PBEsol+DMFT run on Ru3Rh3Co (R3m) finished: largest lasting magnetic moment of any d shell in the paramagnetic regime = 0.952 μ_B, maximum short-time (τ = 0) d-shell moment = 1.714 μ_B, effective mass enhancement = 1.611
GGA-PBEsol run on Mg2PtSn (P63/mmc) finished: D(E) averaged from about 0.2 eV below to about 0.2 eV above EF = 0.214 states/eV per atom, VRH shear modulus G = 36.96 GPa, Young's modulus (Voigt–Reuss–Hill average) = 97.75 GPa, C11 = 163.3 GPa, C12 = 117.6 GPa, C13 = 26.61 GPa
PET-OMat-S (machine-learned potential) run on Mg4Bi2N (I4/mmm) (remark: without LO-TO splitting) finished: maximum zone-center phonon frequency (no LO-TO splitting) = 483 cm^-1
r²SCAN+rVV10 run on Zr2N2Te (P63/mmc) finished: D(E) averaged from about 0.4 eV below to about 0.4 eV above EF = 0.090 states/eV per atom
GGA-PBEsol run on Mg2AuSn (P4/mmm), (1 1 0) facet, slab thickness = 13.8 Å finished: vacuum work function = 3.95 eV
GGA-PBEsol run on LaNiO3 (R-3c), V substituting for Ni, 1 in 8 (remark: doubtful) finished: D(E) averaged from about 0.4 eV below to about 0.4 eV above EF = 0.317 states/eV per atom
OFR2 run on Ta4FeRh (P4/mcc) (remark: doubtful: it includes the strain energy of another functional's geometry) finished: enthalpy of formation = -0.21 eV atom⁻¹
HSE run on InGaAl3Sb5 (P1), substitutional Si on the Sb site (SiSb) (next to 2 Al and 2 In), sublattice concentration 1/15 finished: computed widest gap in the density of states around EF = 1.224 eV, computed energy gap between occupied and unoccupied states = 0.000 eV
r²SCAN run on ZnV2O4 (I4_1/amd), substitutional Cd on the vanadium site (Cd_V), sublattice concentration 1/8 (remark: not the ground state; doubtful: the cell's symmetry or starting geometry may have kept it from a lower structure) finished: substitution energy E_sub = 3.41 eV
HSE run on Pt5NiAs (Pmmm), substitutional Sb on the As site (SbAs), sublattice concentration 1/4 (remark: doubtful: the run may have ended in a false, metastable or unconverged electronic or spin state) finished: D(E) averaged from about 0.4 eV below to about 0.4 eV above EF = 0.346 states/eV per atom, highest spin magnetic moment among all atomic sites = 1.613 μ_B
r²SCAN run on ZrSnS3Se (P1), substitutional W on the Sn site (WSn) (5-fold site), sublattice concentration 1/4 (remark: doubtful: it includes the strain energy of another functional's geometry) finished: substitution energy E_sub = -0.03 eV
GGA-PBEsol run on SrCa2Mg9 (R-3m), substitutional Y on the Ca site (YCa), sublattice concentration 1/8 finished: D(E) averaged from about 0.4 eV below to about 0.4 eV above EF = 0.641 states/eV per atom
HSE run on Mg2NbIr (F-43m) finished: computed direct band gap = 0.969 eV
GGA-PBEsol run on Hf2Te3Se5 (Pm) finished: bulk modulus K = 32 GPa
HSE run on cubic FeHfF6 finished: highest spin magnetic moment among all atomic sites = 3.754 μ_B
vdW-DF-cx run on Be2GeSiAs3P (P1) (remark: doubtful: it includes the strain energy of another functional's geometry) finished: ΔH_mix relative to Be2GeSiP4 (I-4) and Be2GeSiAs4 (I-4) = 3.517 meV atom⁻¹